DFT results

Rb2PdS2 (Immm), on the lattice of K2PdS2 by GGA-PBEsol => theoretical band-gap energy 1.08 eV
Ag4 Br5 Na1 (I4/mmm), using the NaAg4Cl5 cell parameters by r2SCAN+D3(BJ)-ATM => theoretical band-gap energy 1.53 eV
Lu1 O3 Y1 (Pnma), +4.5% (001) biaxial strain by HISS => theoretical band-gap energy 6.55 eV
Al2 As3 Ga1 (P3m1) by SCAN0 => theoretical band-gap energy 2.75 eV
As2 Ga3 In1 P2 (P3m1) by HSE => theoretical band-gap energy 1.32 eV
Co1 In1 Sc2 (P4/mmm), -1.5% (100) biaxial strain by r2SCAN+SOC => theoretical band-gap energy 0.00 eV
Hg1 S6 Se2 Zn7 (P3m1) by r²SCAN => theoretical band-gap energy 1.43 eV
In2 Mg1 Sr1 (Fm-3m) by SOGGA11 => theoretical band-gap energy 0.00 eV
Ba3CaSe4 (Pm-3m) by GW (G₀W₀@r2SCAN) => theoretical band-gap energy 3.44 eV
Cs1 N4 Rb1 V2 (F-43m) by TM => theoretical band-gap energy 0.72 eV
Ca1 O6 Pb2 Sr1 (Pmc21) by r2SCAN+rVV10 => theoretical band-gap energy 1.14 eV
VFe4AlSi2 (R-3m), -2.25% biaxial strain in the (10-10) plane, other dimensions held by HISS => theoretical band-gap energy 1.73 eV
Ag1 Cu1 La1 Sc1 (F-43m) by HSE => theoretical band-gap energy 0.00 eV
Cd1 Ge2 O8 Zn3 (R-3m) by HSE => theoretical band-gap energy 2.95 eV
Sb3GaP4 (P3m1), on the lattice of In3GaP4 by LDA => theoretical band-gap energy 0.00 eV
Al1 Mn1 Pb1 (I4mm) by HISS (remark: doubtful: it relaxed to a cell whose proportions differ from the given one's by over 8%) => theoretical band-gap energy 0.00 eV